Calculated properties

Within RPBE, CaO (Fm-3m) (in tension along [100], other stresses relaxed) is found to have a true stress at 1% tensile strain of 1.39 GPa, a true stress at 2.5% tensile strain of 3.16 GPa, a true stress at 5% tensile strain of 5.40 GPa and a true stress at 7.5% tensile strain of 6.95 GPa. a C vacancy near the interface of SiO2 on 4H-SiC(11-20) (5.3 Å into the 4H-SiC from interface 1, at a site bonded to 4 Si) was studied in DFT-HSE06 (remark: one site in one model), where its total spin magnetisation in charge state +1 equals 1 Bohr magnetons, its nearest Si–Si spacing across the vacancy for q = +1 equals 3.00 angstrom and its peak single-atom spin from Hirshfeld population analysis, on Si, in the +1 charge state equals 0.16 Bohr magnetons. Within harmonic transition-state theory on optB88-vdW//rev-vdW-DF2, SiI3N(CH3)2* dissociation to SiI2N(CH3)2* and I* on Mo/Si-terminated t-MoSi2(110) (remark: the same calculation in rev-vdW-DF2 missed its lab check on barriers; only an estimate, as no saddle converged; further bonds break past the saddle) is found to have a log10(k_1/s⁻¹), forward step, T = 200 °C of 11.0, a log10(k_1/s⁻¹), forward step, T = 300 °C of 11.2, a log10(k_1/s⁻¹), forward step, T = 400 °C of 11.3 and a log10 of the reactive sticking probability at 300 °C of 0.0. the second transition state in the aqueous oxidation of the Si-C bond of Si(OSiH3)2(OH)-CH3 (a cluster model of a low-k organosilicate) by peracetic acid (3 further explicit waters, etchant at 1 mol/L, multistep oxidation; at this point: C-O forms, Si-C breaks, O-O breaks and 3 H transfers) was studied in B3LYP-D4/C-PCM, where its Si–C distance to the leaving group equals 2.037 angstrom and its imaginary frequency magnitude equals 516 1/cm. MgZnO2(Pmc21):Sn_Mg 12.5%, 2.6×10²¹ cm⁻³ (long-range-ordered alloy, regularly spaced neutral dopants, constrained to the pristine r2SCAN cell, no SO coupling) was studied in LAK on r2SCAN geometries (remark: not checked against measurements; the host is distorted throughout the cell), where its CB velocity ratio (doped/undoped, corrected for zone folding, at the E_F expected for 1 e⁻ per dopant) equals 0.73, its unfolded conduction band (CB) weight at the Fermi level for an electron density equal to the dopant density equals 65 %, its Sn character of the conduction band at the Fermi level corresponding to one electron per dopant equals 12 % and its percentage contribution of the replaced atom to the undoped conduction band, at the level it would fill to if each dopant gave one electron equals 1.1 %. Within optB86b-vdW on r2SCAN geometries, vacancy-assisted Sb migration in Ni2Si (dinickel silicide) (Pnma) (Sb on an Ni site next to an Ni vacancy, the lowest-energy complex having Sb shifted to Si's site, axis order b < a < c) (remark: not checked against measurements; an upper bound; activation energies built on it missed their lab check) is found to have a migration energy along [010] of 1.45 eV, an upper estimate of the hopping barrier for two-dimensional migration within the (001) plane of 1.52 eV, an upper limit on the migration energy for diffusion in all three dimensions of 1.56 eV and a highest saddle-point energy for solute jumps, relative to the most stable solute–vacancy pair of 1.05 eV. P21/c-phase HfO2 with 6.25% of the cation sites taken by La and 3.12% of the anion sites taken by H (no applied stress, one SQS realization with cell contents Hf30La2O62H2) was studied in r2SCAN+rVV10, where its effective coordination number around La equals 6.5, its average bond length l_av of La equals 2.330 angstrom, its effective coordination number around Hf equals 6.7, its average bond length l_av of Hf equals 2.126 angstrom, its effective coordination number around O equals 3.4 and its average bond length l_av of O equals 2.134 angstrom. Within PBEsol ΔSCF on r2SCAN+rVV10 geometries, a surface Hf atom (bonded to 6 O; 0.8 Å below the adsorbate-free surface's top heavy atom) beside intact adsorbed CHF3 on clean monoclinic HfO2(001) surface (adsorption density 0.95 nm⁻²) (remark: its lab check passed, but had no case like this; the surface is metastable, as it has a lower form; a bond of the surface opens; less sure for a transition metal in a compound) is found to have a XPS chemical shift of Hf 4f7/2 from the substrate component of -0.16 eV.